DFT results

crystal; space group; case; theory; result
Ag2PbGeSe4; Ama2; with the lattice vectors of Ag2PbGeS4; r2SCAN; "average nearest-neighbor distance 2.488 Å; mean radius of the first coordination shell around the selenium site 2.528 Å"
LuAl3; Pm-3m; on the lattice of ScAl3; PBE; "average nearest-neighbor distance 2.904 Å; average of the 12 shortest interatomic distances from the Lu site 2.904 Å"
LaCBr; -; sheet; PBE; "average nearest-neighbor distance 2.296 Å; thickness t measured between outermost atomic centres 6.934 Å; lattice parameter a 4.089 Å; lattice parameter b 7.497 Å; mean radius of the first coordination shell around the lanthanum site 2.505 Å"
In7NP6; Imm2; under +3.6% shear between [010] and [001]; PBEsol; "average nearest-neighbor distance 2.433 Å; shortest bond length from In to its first coordination sphere 2.184 Å; longest In–X distance (X = first-shell neighbor) 2.589 Å"
HfSiC2; R3m; under +2.25% shear between [11-20] and [1-100]; r2SCAN; "average nearest-neighbor distance 1.960 Å; shortest bond length from Hf to its first coordination sphere 2.090 Å; longest Hf–X distance (X = first-shell neighbor) 2.213 Å"
SnAs2S2Te2; I-4m2; with the lattice vectors of SnSb2S2Te2; PBE; "average nearest-neighbor distance 2.783 Å; average of the 6 shortest interatomic distances from the As site 2.929 Å"
HfMoSi; Pnma; under +2.25% shear between [100] and [010]; PBEsol; "average nearest-neighbor distance 2.555 Å; shortest bond length from Si to its first coordination sphere 2.490 Å; longest Si–X distance (X = first-shell neighbor) 2.879 Å"
Ti2Mo2CN3; Imm2; +6.75% shear strain between [001] and [100]; PBEsol; "average nearest-neighbor distance 2.115 Å; shortest bond length from N to its first coordination sphere 2.108 Å; longest N–X distance (X = first-shell neighbor) 2.205 Å"
TaW2Mo2C5; P3m1; +4.5% shear strain between [1-100] and [0001]; PBE; "average nearest-neighbor distance 2.164 Å; shortest bond length from Mo to its first coordination sphere 2.135 Å; longest Mo–X distance (X = first-shell neighbor) 2.269 Å"
ordered WSe1.5S0.5; -; two-dimensional structure, isotropic in-plane strain of +0.5%; PBEsol; "average nearest-neighbor distance 2.463 Å; thickness t measured between outermost atomic centres 3.386 Å; shortest bond length from S to its first coordination sphere 2.399 Å; longest S–X distance (X = first-shell neighbor) 2.406 Å"
MnFeB8; P2/m; uniaxially strained by -3% along [001], zero transverse strain; PBE; "average nearest-neighbor distance 1.733 Å; shortest bond length from Fe to its first coordination sphere 1.964 Å; longest Fe–X distance (X = first-shell neighbor) 2.247 Å"
ordered Mg0.5Cd0.5Se0.25Te0.75; Cm; uniaxially strained by +1.6% along [001], zero transverse strain; r2SCAN; "average nearest-neighbor distance 2.731 Å; shortest bond length from Se to its first coordination sphere 2.651 Å; longest Se–X distance (X = first-shell neighbor) 2.721 Å"